formula  system  functional  remark  result
reaction MoO2I2* + Si* → MoO2I* + SiI* on the Mo(110) surface  -  RPBE//rev-vdW-DF2  this method puts whole depositions too far uphill; a bond is so stretched that an adsorbate may be little more than its pieces  surface reaction energy ΔE, each adsorbate in its own cell 0.53 eV
reaction CH3NC(CH3)NC* + O* → CH2NC(CH3)NC* + OH* on the Rh(111) surface  -  optB88-vdW//rev-vdW-DF2  not checked against measurements  surface reaction energy ΔE, each adsorbate in its own cell 0.17 eV
amorphous SiO2 with 4.1 OH/nm²  reaction O-[C8H11O2Si]* + Ru(EtCp)2 → O-Ru(EtCp)* + [C8H11O2Si]EtCp (Ru(EtCp)2 = bis(ethylcyclopentadienyl)ruthenium) at a full inhibitor layer of trimethoxy(phenyl)silane (bound by SiPh(OMe)3 + H* → SiC8H11O2* + CH4O; 2.1 per nm²), less one molecule per cell,, 1.45 nm² of surface per supercell  optB88-vdW//r²SCAN+rVV10  not checked against measurements; one patch of a glass that a learned potential made; the reference layer relaxed to a lower form; the slab has a lower form  reaction energy with the products still adsorbed, referenced to the separated reactants 2.56 eV; ΔE_rxn (separated reactants → separated products) 3.58 eV
reaction CH3C(O)CHC(O)CH2O* + O* → CH3C(O)CHC(O)CHO* + OH* on the Cu(111) surface  -  RPBE//rev-vdW-DF2  not checked against measurements  surface reaction energy ΔE, each adsorbate in its own cell -0.04 eV